Calculated properties

* Co2Ni2Cu3 in Imm2: DFT-HSE06 magnetic moment per atom 0.79 Bohr magnetons per atom
* CuAl<sub>3</sub>As<sub>2</sub>S<sub>2</sub> in P-4m2: DFT-r2SCAN single-crystal elastic constant C13 62.54 GPa, single-crystal elastic constant C33 111.7 GPa, single-crystal elastic constant C44 50.17 GPa, Poisson's ratio (Voigt–Reuss–Hill average) 0.289, polycrystalline longitudinal elastic wave velocity v<sub>l</sub> 6.095 km s⁻¹, speed of sound (shear waves, polycrystal) 3.318 km s⁻¹
* InB<sub>2</sub>Sb<sub>3</sub> in Imm2: DFT-PBEsol heat of formation 0.38 eV atom⁻¹
* HfMnRhCo in F-43m: PET-OMat-S (machine-learned potential) frequency of the lowest Γ-point optical mode (negative values denote imaginary frequencies) 164.4 1/cm